Computed values

Si: the Si(001) surface with 1 C, 2 Si and 2 H added, structure da0d65
functional: PBEsol
energy relative to the initial configuration: -0.46 eV

HfO2: the (−111) surface of monoclinic HfO2 with 3 F, 1 O and 2 H added, structure c86f0a
functional: PBEsol
energy relative to the initial configuration: -2.89 eV